Computed values

Calculations on Ni4Pt3Ge4 [P3m1] (uniaxial [0001] strain of +0.8%) with SOGGA yield a D(E) averaged from about 0.4 eV below to about 0.4 eV above EF of 0.448 states/eV per atom.
With r²SCAN+SOC, we obtain for La6GeTe3S2 [C2/m] (uniaxial [010] strain of +1.2%) a D(E) averaged from about 0.4 eV below to about 0.4 eV above EF of 0.464 states/eV per atom.
Calculations on IrFeLaSi2 [F222] (ordered, space group F222) with r2SCAN meta-GGA yield a D(E) averaged from about 0.4 eV below to about 0.4 eV above EF of 0.470 states/eV per atom and an E − E(I-4m2 ordering) of -4.029 meV atom⁻¹.
Calculations on Ti7Cu2Co5 [P4/mmm] with DFT (PBEsol) yield a D(E) averaged from about 0.4 eV below to about 0.4 eV above EF of 1.195 states/eV per atom.
With DFT (PBEsol), we obtain for ZrHf5Sc2N8 [I4/mmm] (ε_biax = -1% in the (110) plane) a D(E) averaged from about 0.4 eV below to about 0.4 eV above EF of 0.278 states/eV per atom, an energy difference ΔE with respect to the unstrained lattice of 4.939 meV atom⁻¹ and an average of the two in-plane principal stresses (tension taken as positive) of -7.000 GPa.
With r²SCAN+D3(BJ), we obtain for TaSn3S2Se6 [P3m1] (at 1.5 GPa) a D(E) averaged from about 0.4 eV below to about 0.4 eV above EF of 0.196 states/eV per atom.
With WC, we obtain for MoAu4 [C2/m] a D(E) averaged from about 0.4 eV below to about 0.4 eV above EF of 0.835 states/eV per atom and a maximum site-projected spin moment of 1.226 μ_B.
Calculations on Ni3PdZr3As4 [Pm] with SOGGA yield a D(E) averaged from about 0.4 eV below to about 0.4 eV above EF of 0.389 states/eV per atom.
Calculations on V3Se [I-42m] with DFT (PBEsol) yield a D(E) averaged from about 0.4 eV below to about 0.4 eV above EF of 0.934 states/eV per atom.
Calculations on Ni5AgCu4Sb2 [Cm] with r2SCAN meta-GGA yield a D(E) averaged from about 0.4 eV below to about 0.4 eV above EF of 0.513 states/eV per atom.
Calculations on Ga5Pd [I4/mcm] (under +6.75% shear between [110] and [001]) with vdW-DF-cx yield a D(E) averaged from about 0.4 eV below to about 0.4 eV above EF of 0.278 states/eV per atom.
Calculations on BiSn2Ag12As [I4/mmm] with r2SCAN meta-GGA yield a D(E) averaged from about 0.4 eV below to about 0.4 eV above EF of 0.282 states/eV per atom.
With r²SCAN+D3(BJ)-ATM, we obtain for TaNb11 [Cmmm] (at p = 6 GPa) a D(E) averaged from about 0.4 eV below to about 0.4 eV above EF of 1.313 states/eV per atom.
With DFT (PBEsol), we obtain for La3Y3Pd8 [R3] a D(E) averaged from about 0.4 eV below to about 0.4 eV above EF of 0.555 states/eV per atom.
With optB88-vdW, we obtain for Sn5Ru6P [Immm] a D(E) averaged from about 0.4 eV below to about 0.4 eV above EF of 0.627 states/eV per atom.
With EV93, we obtain for CaFeIrGe2 [C2] a D(E) averaged from about 0.4 eV below to about 0.4 eV above EF of 0.586 states/eV per atom, a spin polarization P close to the Fermi level of -26.04 % and a maximum site-projected spin moment of 2.365 μ_B.
With HSE06 hybrid DFT, we obtain for SnIn2Rh6Ti3 [Immm] a D(E) averaged from about 0.4 eV below to about 0.4 eV above EF of 0.279 states/eV per atom.
Calculations on SnSiCo6Ge4 [P6/mmm] with DFT (PBEsol) (remark: doubtful) yield a D(E) averaged from about 0.4 eV below to about 0.4 eV above EF of 0.565 states/eV per atom.
With OFR2, we obtain for Sc4SiSe2S [Pmmm] a D(E) averaged from about 0.4 eV below to about 0.4 eV above EF of 0.418 states/eV per atom.
Calculations on VZr2Pt2S10 [P-3m1] with DFT-LDA yield a D(E) averaged from about 0.4 eV below to about 0.4 eV above EF of 0.264 states/eV per atom, a spin polarization P close to the Fermi level of 55.53 % and a maximum site-projected spin moment of 1.214 μ_B.
With GAM, we obtain for CdMn8Ta3 [P3m1] a D(E) averaged from about 0.4 eV below to about 0.4 eV above EF of 1.099 states/eV per atom, a spin polarization P close to the Fermi level of 22.05 % and a maximum site-projected spin moment of 1.732 μ_B.
With vdW-DF-C09, we obtain for RhPdIn2 [Fm-3m] (remark: doubtful) a D(E) averaged from about 0.4 eV below to about 0.4 eV above EF of 0.554 states/eV per atom.
Calculations on SnP2 [Pa-3] with r2SCAN meta-GGA yield a D(E) averaged from about 0.4 eV below to about 0.4 eV above EF of 0.190 states/eV per atom, a Voigt–Reuss–Hill shear modulus of 43.79 GPa, a Young's modulus E in the Hill approximation of 110.5 GPa, a C11 of 129.7 GPa, a C12 of 51.21 GPa and a C44 of 47.12 GPa.
With DFT (PBEsol), we obtain for PbCu2BeSe4 [Fmm2] a D(E) averaged from about 0.4 eV below to about 0.4 eV above EF of 0.446 states/eV per atom.